DFT results

According to DFT-PBEsol, TiCo$_3$ in Fm$\bar{3}$m, no. 225 has a reflectivity at 589 nm of 59.26 %, a n(589 nm) of 3.723, a k at 589 nm of 3.774, a n(193 nm) of 0.660 and a k at 193 nm of 2.144.
According to DFT-PBEsol, W3ReMn8 in P3m1 (remark: doubtful: two programs disagree under PBEsol) has a reflectivity at 589 nm of 66.30 %, a k at 589 nm of 4.449 and a k at 193 nm of 2.737.
According to HSE06+BSE, ScPbIO$_6$ in P312, no. 149 has a reflectivity at 589 nm of 14.51 % and a n(589 nm) of 2.231.
According to DFT-PBEsol, Sr$_2$ZnAg$_4$Ga$_3$ in P$\bar{4}$m2, no. 115 has a reflectivity at 589 nm of 75.69 %, a n(589 nm) of 1.214, a k at 589 nm of 3.881, a n(193 nm) of 0.914 and a k at 193 nm of 1.683.
At the BEEF-vdW level, In3GaAs3Sb in P4/mmm shows a reflectivity at 589 nm of 72.14 %, a n(589 nm) of 3.005, a k at 589 nm of 5.207, a n(193 nm) of 0.982 and a k at 193 nm of 1.974.
Experiment gives Cu3AsS4 (enargite, Pmn21) at ambient pressure a refractive index of 3.089 (middle principal value). At the DFT-PBEsol level, luzonite Cu$_3$AsS$_4$ (at 6 GPa) shows a reflectivity at 589 nm of 31.58 %, a n(589 nm) of 3.369, a k at 589 nm of 0.780, a n(193 nm) of 2.285 and a k at 193 nm of 1.540.
According to DFT-r2SCAN, Cr3NiAl4 in P4/mmm has a reflectivity at 589 nm of 48.40 %, a n(589 nm) of 3.152, a k at 589 nm of 2.682, a n(193 nm) of 2.263 and a k at 193 nm of 2.193.
At the DFT-PBEsol level, Sr$_2$VPtO$_6$ in Fm$\bar{3}$m, no. 225 shows a reflectivity at 589 nm of 38.17 %, a n(589 nm) of 1.881, a k at 589 nm of 1.967, a n(193 nm) of 1.746 and a k at 193 nm of 1.037.
At the DFT-r2SCAN level, MgTaCo$_2$ in Fm$\bar{3}$m, no. 225 shows a reflectivity at 589 nm of 53.08 %, a n(589 nm) of 4.705, a k at 589 nm of 2.750, a n(193 nm) of 1.022 and a k at 193 nm of 1.849.
According to MS-PBEl, CaCdCu$_4$O$_6$ in Pmm2, no. 25 (+1% biaxial strain in the (001) plane) has a reflectivity at 589 nm of 19.16 %, a n(589 nm) of 1.983, a k at 589 nm of 0.955, a n(193 nm) of 1.805 and a k at 193 nm of 1.041.
According to DFT-PBEsol, RuPt$_8$ in I4/mmm, no. 139 has a reflectivity at 589 nm of 77.41 % and a n(589 nm) of 2.191.
At the DFT-r2SCAN level, Hg2Mg2S3Te in P4mm (on the lattice of Hg2Cd2S3Te) shows a reflectivity at 589 nm of 26.95 %, a n(589 nm) of 2.748, a k at 589 nm of 1.000, a n(193 nm) of 1.972 and a k at 193 nm of 1.607.
According to HSE06+BSE, HfGeO4 in Cmmm (-3.6% biaxial strain in the (100) plane) has a reflectivity at 589 nm of 12.37 % and a n(589 nm) of 2.085.
As measured, unstrained ZrSi2 (Cmcm) has a refractive index of 3.544. According to DFT-PBEsol, C49 ZrSi$_2$ (+1.5% uniaxial strain along [100]) has a reflectivity at 589 nm of 54.15 %, a n(589 nm) of 4.420, a k at 589 nm of 3.030, a n(193 nm) of 1.495 and a k at 193 nm of 3.036.
At the DFT-r2SCAN level, Ba2TiTaO6 in Fm-3m shows a reflectivity at 589 nm of 5.383 %, a n(589 nm) of 1.594, a k at 589 nm of 0.100, a n(193 nm) of 2.099 and a k at 193 nm of 1.182.
According to DFT-r2SCAN, Mo$_4$NiGaC$_2$ in P$\bar{6}$m2, no. 187 has a reflectivity at 589 nm of 56.96 %, a n(589 nm) of 3.663, a n(193 nm) of 2.038 and a k at 193 nm of 2.319.
According to r2SCAN+D3(BJ), InNbS3 in P21/m has a reflectivity at 589 nm of 41.32 %, a n(589 nm) of 3.697, a k at 589 nm of 1.771, a n(193 nm) of 1.474 and a k at 193 nm of 2.317.
At the DFT-HSE06 level, ordered Sr$_{0.25}$Ca$_{0.75}$O$_3$ in C2, no. 5 shows a reflectivity at 589 nm of 6.865 %, a n(589 nm) of 1.710, a k at 589 nm of 0.000, a n(193 nm) of 1.948 and a k at 193 nm of 0.041.
At the EV93 level, Ga$_4$NP$_3$ in P3m1, no. 156 (+1% uniaxial strain along [1-100]) shows a reflectivity at 589 nm of 27.97 %, a n(589 nm) of 3.231, a k at 589 nm of 0.205, a n(193 nm) of 1.810 and a k at 193 nm of 2.783.
According to DFT-r2SCAN, In$_2$AlBAs$_4$ in Amm2, no. 38 has a reflectivity at 589 nm of 34.85 %, a n(589 nm) of 3.724, a k at 589 nm of 0.740, a n(193 nm) of 1.251 and a k at 193 nm of 2.552.
At the DFT-PBEsol level, LiRuS3 in R-3 shows a reflectivity at 589 nm of 37.83 %, a n(589 nm) of 2.003, a k at 589 nm of 1.967, a n(193 nm) of 1.666 and a k at 193 nm of 1.110.
According to DFT-r2SCAN, Cu$_2$CoS$_3$ in Pmmn, no. 59 has a reflectivity at 589 nm of 66.46 %, a n(589 nm) of 1.208, a k at 589 nm of 3.087, a n(193 nm) of 1.785 and a k at 193 nm of 1.436.
According to r2SCAN+D3(BJ), HfNbPtS$_6$ in P3m1, no. 156 (+2% uniaxial strain along [11-20], other dimensions held) has a reflectivity at 589 nm of 36.03 %, a n(589 nm) of 3.692, a k at 589 nm of 1.034, a n(193 nm) of 2.143 and a k at 193 nm of 1.815.
At the DFT-r2SCAN level, FeNi$_9$Pd$_2$ in P4/mmm, no. 123 shows a reflectivity at 589 nm of 71.51 %, a n(589 nm) of 2.317, a k at 589 nm of 4.640, a n(193 nm) of 1.144 and a k at 193 nm of 1.815.
According to TPSS, VMo$_3$ in Fm$\bar{3}$m, no. 225 (at 7.5 GPa) has a reflectivity at 589 nm of 61.40 %, a n(589 nm) of 3.924, a k at 589 nm of 4.052, a n(193 nm) of 0.768 and a k at 193 nm of 3.191.
At the DFT-r2SCAN level, Ti$_4$SiC$_2$N$_3$ in R3m, no. 160 shows a reflectivity at 589 nm of 31.68 %, a n(589 nm) of 1.801, a k at 589 nm of 1.643, a n(193 nm) of 2.297 and a k at 193 nm of 1.754.
At the DFT-PBEsol level, CaFe$_7$O$_{12}$ in Im$\bar{3}$, no. 204 (on the lattice of CaZn7O12) shows a reflectivity at 589 nm of 31.90 %, a n(589 nm) of 2.135, a k at 589 nm of 1.647, a n(193 nm) of 1.330 and a k at 193 nm of 1.211.
At the DFT-r2SCAN level, LaCo$_2$SiN in Cmcm, no. 63 shows a reflectivity at 589 nm of 53.83 %, a n(589 nm) of 2.645, a k at 589 nm of 3.103, a n(193 nm) of 1.909 and a k at 193 nm of 1.734.
According to optPBE-vdW, Pt$_2$NiAl$_3$ in P4/mmm, no. 123 has a reflectivity at 589 nm of 47.55 %, a n(589 nm) of 2.787, a k at 589 nm of 2.629, a n(193 nm) of 1.929 and a k at 193 nm of 1.901.
According to DFT-r2SCAN, TiMoTaC$_3$ in C2/m, no. 12 has a reflectivity at 589 nm of 42.06 %, a n(589 nm) of 2.524, a k at 589 nm of 2.238, a n(193 nm) of 2.057 and a k at 193 nm of 2.402.
According to SG4, RuNiCu$_5$Al in Pmm2, no. 25 has a reflectivity at 589 nm of 62.67 %, a n(589 nm) of 3.166, a k at 589 nm of 4.070, a n(193 nm) of 1.394 and a k at 193 nm of 1.988.
According to DFT-PBEsol, SrMg$_2$Ag in Cmcm, no. 63 has a reflectivity at 589 nm of 67.74 %, a n(589 nm) of 2.089, a k at 589 nm of 4.044, a n(193 nm) of 0.653 and a k at 193 nm of 1.191.